According to r²SCAN with half a core hole, an O atom (neighbours Ga at 1.87 Å (which has 4 O), Zn at 1.90 Å (4 O), Zn at 1.91 Å (4 O)) in amorphous InGaZnO₄ with a low mass density of 5.24 g cm⁻³ (quenched structure 4, no defects, broadening of 1 eV, energy axis shifted so the ZnO peak matches experiment) (remark: such values missed their lab check; a learned potential made the glass) has an oxygen K-edge photoabsorption onset (defined by σ reaching 0.25 Mb) of 532.24 eV, a center of mass of the O K-edge XAS spectrum between 528 and 548 eV of 539.05 eV, an O K-edge XANES peak energy (peak 1 of 4) of 536.7 eV, an energy of the 2nd of 4 peaks in the O K-edge XANES of 538.4 eV, an O K-edge absorption peak energy (3rd of 4 peaks) of 541.1 eV and an energy position of peak 4 of 4 in the O K-edge X-ray absorption near-edge structure of 546.9 eV.